[rev-vdW-DF2] BaAuSbSe3 (P21/m), (010) surface, 8.1 Å film: calculated direct band gap = 1.131 eV
[r2SCAN] BaMn2Ge2 (I4/mmm), (100) surface, 4.0 Å film: net spin moment = 1.50 Bohr magnetons per atom